{"compound": "Cu₂ZnSnS₄", "space_group": "I4̄", "system": "Bi dopant on a S site, 1/16 substitution", "method": "DFT (PBEsol)", "ΔE_sub [eV]": 2.25}
{"compound": "SrPdP", "space_group": "P2₁3", "system": "Co dopant on a Pd site, 1/8 substitution", "method": "PET-OMat-S (machine-learned potential)", "ΔE_sub [eV]": 0.68}
{"compound": "MnAu₅Al", "space_group": "P4/mmm", "system": "Re dopant on a Mn site, 1/4 substitution", "method": "BEEF-vdW", "remark": "doubtful: it includes the strain energy of another functional's geometry", "ΔE_sub [eV]": 3.17}
{"compound": "V₄N₂PAs", "space_group": "P6̄m2", "system": "Cl dopant on a N site, 1/8 substitution", "method": "HSEsol", "N(E) within ~0.4 eV of EF [states/eV per atom]": 0.390}
{"compound": "RuNi₂Al₃", "space_group": "P3̄m1", "system": "Si dopant on an Al site (next to 6 Ni and 2 Ru), 1/18 substitution", "method": "r2SCAN+rVV10", "N(E) within ~0.4 eV of EF [states/eV per atom]": 0.489}
{"compound": "ThBrCl", "space_group": "P2₁/m", "system": "two-dimensional structure, layer count 1", "method": "DFT-LDA", "N(E) within ~0.2 eV of EF [states/eV per atom]": 0.487}
{"compound": "InGa₃Al₂As₆(100) surface", "space_group": "C2", "system": "d_slab = 18.2 Å", "method": "DFT (PBEsol)", "calculated E_gap [eV]": 0.86}
{"compound": "Ti₂Te(100) surface", "space_group": "C2/m", "system": "d_slab = 14.1 Å", "method": "DFT (PBEsol)", "E_surf [J m-2]": 0.84}
{"compound": "Pb₄Cd₂Se₅Te", "space_group": "P3̄m1", "system": "neutral Cd-site vacancy, 36-atom supercell", "method": "HSE06 hybrid DFT", "calculated largest Eg near the Fermi energy [eV]": 1.048, "calculated energy of the lowest unoccupied state relative to the highest occupied state [eV]": 0.000}
{"compound": "Mn₃FeSi₄", "space_group": "R3", "method": "DFT (PBEsol)", "a [Å]": 6.304, "cell length c [Å]": 7.689}
{"compound": "Cd₂SnO₄", "space_group": "Pbam", "system": "neutral Sn-site vacancy, 28-atom supercell", "method": "r2SCAN meta-GGA", "total magnetization of the cell [μ_B]": 4, "largest local spin magnetic moment μ_spin [μ_B]": 0.840}
{"compound": "MgNi2H3", "space_group": "Cmce", "system": "(110) surface, 8.0 Å film", "method": "DFT (PBEsol)", "E_surf [J m-2]": 1.17}